DFT results

HISS gives Ga_Al defect near the interface between amorphous Al2O3 and the amorphous InGaZn4O7 beneath it (2.0 Å deep in the a-Al2O3 layer measured from interface 1, bonded to 4 O) (remark: one site in one model; shallow levels aren't counted) a stable charge across the gap of amorphous InGaZn4O7 of 0.00 e.
HSE06 gives V_O defect in the interface region of a-HfO2 on a-InGaZn4O7 (site in the amorphous HfO2 film, 3.1 Å off interface 2, bonds to 3 hafnium and 1 zinc) (remark: one site in one model; shallow levels aren't counted; a nearby site is lower; a lower state of another sort isn't counted; a lower structure may be missing) a stable charge across the gap of amorphous InGaZn4O7 of 2 e.